Computed values

r2SCAN+rVV10 predicts that barium-doped HfO2 in the polar Pca2_1 phase, Ba on 3.12% of cation sites with compensating V_O on 1.56% of O sites (Hf31BaO63 SQS (one configuration), (111) film strained biaxially by +3%, collective polarization reversal, anions crossing the cation planes, Pbcm-mediated) has a mean anion shift relative to the cation sublattice of 0.781 Å and an average effective charge carried by an anion during switching of -2.06 e.

r2SCAN+rVV10 predicts that titanium-doped wurtzite GaN (18.8% of the cation sites) with 6.25% compensating cation vacancies (no applied stress, one quasirandom Ga36Ti9N48 supercell, single-domain homogeneous reversal by way of the h-BN-type structure) has a mean anion shift relative to the cation sublattice of 1.227 Å and an average effective charge carried by an anion during switching of -3.05 e.

r2SCAN+rVV10 predicts that polar orthorhombic Hf0.5Zr0.5O2 (No. 29) with 3.12% of the anions replaced by N and 1.56% of the O sites vacant to balance charge (fully relaxed, one Hf16Zr16O61N2 SQS, uniform shift-across (SA) switching path through Pbcm, O passing through the cation planes) has a mean anion shift relative to the cation sublattice of 0.709 Å and an average effective charge carried by an anion during switching of -2.02 e.

r2SCAN+rVV10 gives gadolinium-doped ZrO2 in the polar Pca2_1 phase, Gd on 6.25% of cation sites with compensating V_O on 1.56% of O sites ((001) film with εxx = εyy = -3% in the film plane, one Zr30Gd2O63 SQS supercell, all polar units switched together via the tetragonal phase) a mean anion shift relative to the cation sublattice of 0.542 Å and an average effective charge carried by an anion during switching of -2.10 e.

r2SCAN+rVV10 predicts that wurtzite Al0.67Sc0.33N with La on 16.7% of the cation sites ((0001) film at -2% biaxial strain, one quasi-random Al24Sc16La8N48 cell, uniform polarization reversal through the layered hexagonal structure) has a mean anion shift relative to the cation sublattice of 1.165 Å and an average effective charge carried by an anion during switching of -2.94 e.

r2SCAN+rVV10 predicts that Hf0.5Zr0.5O2 in the polar orthorhombic Pca2_1 structure with Y replacing 6.25% and Ce replacing 3.12% of the cations, charge-balanced by vacancies on 1.56% of the O sites (0 GPa, one Zr15Hf14Y2CeO63 quasirandom supercell, spatially uniform +P to −P switching, tetragonal pathway) has a mean anion shift relative to the cation sublattice of 0.514 Å and an average effective charge carried by an anion during switching of -1.96 e.

r2SCAN+rVV10 predicts that polar Pca2₁ ZrO2 with cation-site fractions of 6.25% Y and 6.25% Nb (biaxially strained (0%) (001) film, single Zr28Y2Nb2O64 SQS, coherent polarization reversal by exchange of the polar and nonpolar spacer layers) has a mean anion shift relative to the cation sublattice of 0.570 Å and an average effective charge carried by an anion during switching of -1.98 e.

r2SCAN+rVV10 predicts that Hf0.5Zr0.5O2 in the polar orthorhombic Pca2_1 structure with Gd replacing 6.25% and Ti replacing 3.12% of the cations, charge-balanced by vacancies on 1.56% of the O sites (zero stress, single Zr15Hf14Gd2TiO63 SQS cell, homogeneous polarization switching with polar and spacer layers interchanged) has a mean anion shift relative to the cation sublattice of 0.528 Å and an average effective charge carried by an anion during switching of -1.96 e.

r2SCAN+rVV10 gives polar orthorhombic (Pca21) ZrO2 with Ti on 6.25% of the cation sites ((111) film with εxx = εyy = -1% in the film plane, one Zr30Ti2O64 SQS supercell, all polar units switched together via the tetragonal phase) a mean anion shift relative to the cation sublattice of 0.583 Å and an average effective charge carried by an anion during switching of -1.98 e.

r2SCAN+rVV10 gives strontium-doped ZrO2 in the polar Pca2_1 phase, Sr on 3.12% of cation sites with compensating V_O on 1.56% of O sites (Zr31SrO63 SQS (one configuration), (001) film strained biaxially by -1%, collective polarization reversal, anions crossing the cation planes, Pbcm-mediated) a mean anion shift relative to the cation sublattice of 0.683 Å and an average effective charge carried by an anion during switching of -1.98 e.

r2SCAN+rVV10 predicts that gadolinium-doped HfO2 in the polar Pca2_1 phase, Gd on 12.5% of cation sites with compensating V_O on 3.12% of O sites (0 GPa, one Hf28Gd4O62 quasirandom supercell, spatially uniform +P to −P switching, tetragonal pathway) has a mean anion shift relative to the cation sublattice of 0.407 Å and an average effective charge carried by an anion during switching of -1.99 e.

r2SCAN+rVV10 predicts that polar orthorhombic (Pca21) ZrO2 with B on 12.5% of the cation sites and compensating vacancies on 3.12% of the O sites (stress-free, one quasi-random Zr28B4O62 cell, uniform polarization reversal through the tetragonal structure) (remark: the polar phase is strongly distorted; the tetragonal structure is distorted) has a mean anion shift relative to the cation sublattice of 0.440 Å and an average effective charge carried by an anion during switching of -1.96 e.